Simulation summary

- wurtzite AlN, yttrium–yttrium complex (Y$_{\mathrm{Al}}$–Y$_{\mathrm{Al}}$), charge -1, spin 1/2, about Cs symmetry, nucleus: N with 4 Al at 1.87 to 1.94 Å, 3.64 Å from the atom with the most spin: PBEsol on HSE06 geometries isotropic part of the nitrogen-14 hyperfine tensor 24.6 MHz, axial part b of the ¹⁴N hyperfine interaction (A∥ = a$_{iso}$ + 2b) 0.70 MHz, spin density integrated over the atom's Voronoi cell 0.037 electrons
- hexagonal BN, nitrogen on the boron site, at the measured lattice, charge -1, spin 1/2, about Cs symmetry, nucleus: N with 1 N at 1.42 Å and 2 B at 1.43 to 1.47 Å, 1.42 Å from the atom with the most spin, mean of 2 alike: DD-PBE0 on HSE06 geometries (remark: a lower, rearranged state exists) isotropic part of the nitrogen-14 hyperfine tensor -4.81 MHz, axial part b of the ¹⁴N hyperfine interaction (A∥ = a$_{iso}$ + 2b) 1.13 MHz, quadrupolar coupling constant C$_{Q}$ for nitrogen-14 3.69 MHz, spin density integrated over the atom's Voronoi cell 0.016 electrons